Computed values

## In5AlAs6 [P-1, triclinic], neutral As(Al) defect, 48 atoms per supercell
PBEsol results
D(E) averaged from about 0.4 eV below to about 0.4 eV above EF: 0.480 states/eV per atom

## Ta8W [I4/mmm, tetragonal]
EAM (force field) results
cell volume per atom: 17.7 Å^3/atom

## In5Bi [R32, rhombohedral]
PBEsol results
D(E) averaged from about 0.2 eV below to about 0.2 eV above EF: 0.468 states/eV per atom
elastic tensor component C11: 70.22 GPa
elastic tensor component C12: 46.83 GPa
elastic tensor component C13: 23.88 GPa
elastic tensor component C33: 71.02 GPa
elastic tensor component C44: -6.40 GPa

## Zr3GaN [Cmcm], (110) surface, 12.9 Å film
PBEsol results
D(E) averaged from about 0.2 eV below to about 0.2 eV above EF: 0.775 states/eV per atom

## CaCr2Se4 [P2/m, monoclinic]
B3PW91 results
calculated largest spacing between adjacent energy levels near the Fermi level: 1.420 eV
calculated HOMO-LUMO gap: 1.420 eV
maximum spin magnetic moment on a single atom: 3.162 μ_B

## YScCu2O2Se2 [P4mm], La substituting for Y, 1 in 4
HISS+SOC results
calculated largest spacing between adjacent energy levels near the Fermi level: 2.341 eV
calculated HOMO-LUMO gap: 2.341 eV

## BeLa3CrS7 [P6_3, hexagonal], neutral V(S) defect (site 3 of 3), pure-element reservoirs, 24-atom supercell
r2SCAN results
remark: not the ground state
energy of formation: 2.91 eV

## TaNb2VN4 [P3m1], (11-20) surface, 4.3 Å film
r2SCAN results
electron work function: 3.85 eV

## Co2ZnSi(110) surface [P4/mmm, tetragonal], film thickness 7.6 Å
r2SCAN+rVV10 results
electron work function: 4.92 eV

## Ag7Cu [I4/mmm, tetragonal], neutral O(i) defect, 32-atom cell, Ag-rich growth conditions
r2SCAN results
remark: doubtful
energy of formation: -0.08 eV

## ZrW2MoSe3S5 [Pm, monoclinic]
LDA results
D(E) averaged from about 0.4 eV below to about 0.4 eV above EF: 0.303 states/eV per atom

## ordered GaP0.5As0.5, film with its surfaces parallel to the (010) planes, ~14 Å slab cut parallel to {11-20} of the hexagonal parent structure, with Sb occupying the outermost As sites
HISS results
calculated smallest direct gap: 1.572 eV

## Ti3MoPt(001) surface [Cmcm, orthorhombic], film thickness 4.4 Å
LDA results
electron work function: 4.15 eV

## La14YAl [P4/mmm, tetragonal], neutral V(La) defect (site 3 of 5), pure-element reservoirs, 32-atom supercell
r2SCAN results
energy of formation: 1.40 eV

## Ca3Au9Sn2 [C2/m, monoclinic], neutral He(i) defect, 28 atoms per supercell
PBEsol results
D(E) averaged from about 0.4 eV below to about 0.4 eV above EF: 0.359 states/eV per atom

## K4Ta3BiO12 [Im-3m], neutral Ta vacancy, 40-atom cell, from the pure elements
PBEsol results
energy of formation: 18.12 eV

## Fr2NaAlCl6(110) surface [Fm-3m, cubic], film thickness 10.9 Å
sX-LDA results
conduction band minimum below the vacuum level: 2.93 eV

## V4MnAl [P4/mmm, tetragonal], Nb(V) defect (next to 4 Al, 1 Mn and 9 V), on 1 of 16 sublattice sites
r2SCAN+SOC results
energy of substitution: 0.32 eV

## Au5Cu(010) surface [Amm2, orthorhombic], film thickness 4.3 Å
r2SCAN results
γ_surf: 1.13 J m⁻²

## Nb2IrAl3 [P63/mmc]
PBEsol+DMFT results
largest persistent d-electron local moment in the paramagnet: 0.077 μ_B
largest instantaneous d-shell moment m_inst: 1.746 μ_B
quasiparticle mass enhancement factor m*/mb: 1.078

## PdAuNiSn2 [P3m1], (11-20) surface, 8.7 Å film
r2SCAN results
γ_surf: 0.91 J m⁻²

## Ag3Al [C2/m, monoclinic], Ga(Al) defect, on 1 of 8 sublattice sites
HSE06 results
D(E) averaged from about 0.4 eV below to about 0.4 eV above EF: 0.242 states/eV per atom

## Nb2AlC MAX phase, Sn(Al) defect, on 1 of 8 sublattice sites
PBEsol results
energy of substitution: 0.13 eV

## RbCdInIBr5 [P1, triclinic]
MACE-MPA-0+D3(BJ) (machine-learned potential) results
heat of formation: -1.30 eV per atom

## ScPd4As2(001) surface [P4_2/mnm, tetragonal], film thickness 4.0 Å
PBEsol results
calculated band-gap energy: 0.00 eV

## LaPt2SnP [P4/nmm, tetragonal]
PBEsol results
D(E) averaged from about 0.2 eV below to about 0.2 eV above EF: 0.525 states/eV per atom

## Zr4AlGe7 [C2], neutral Ge vacancy (site 3 of 5), 48-atom cell, from the pure elements
HSE06 results
remark: doubtful: it includes the strain energy of another functional's geometry
energy of formation: 1.65 eV

## La6IrCo [R-3, rhombohedral]
optPBE-vdW results
D(E) averaged from about 0.2 eV below to about 0.2 eV above EF: 1.111 states/eV per atom

## tetragonal Zn2TiO4, P(O) defect (next to 1 Ti and 3 Zn), on 1 of 16 sublattice sites
DD-PBE0 results
remark: doubtful
calculated largest spacing between adjacent energy levels near the Fermi level: 1.064 eV
M_tot per cell: 0.500 μ_B
maximum spin magnetic moment on a single atom: 0.205 μ_B
measured: undoped Zn2TiO4 (cubic inverse spinel, Fd-3m): optical gap = 3.44 eV (direct Tauc plot, phase assigned within multiphase powder, diffuse reflectance Tauc plot)

## Zr2AlSi2 [C2/c], (010) surface, 7.8 Å film
HSE06 results
remark: doubtful: it includes the strain energy of another functional's geometry
γ_surf: 1.77 J m⁻²

## BeZn3Te4(100) surface [I-42m, tetragonal], film thickness 8.9 Å
SevenNet-0+D3(BJ) (machine-learned potential) results
γ_surf: 0.89 J m⁻²

## Hf3Mn2Ag [P4/mmm, tetragonal], Zn(Ag) defect, on 1 of 4 sublattice sites
vdW-DF2 results
D(E) averaged from about 0.4 eV below to about 0.4 eV above EF: 0.883 states/eV per atom